Calculated properties

At the GGA-PBEsol level, Zn_{Ga}^{0} in tetragonal TiRh4Zn2Ga (space group P4/mmm) (supercell of 32 atoms) shows a DOS within ~0.4 eV of EF of 0.279 states/eV per atom.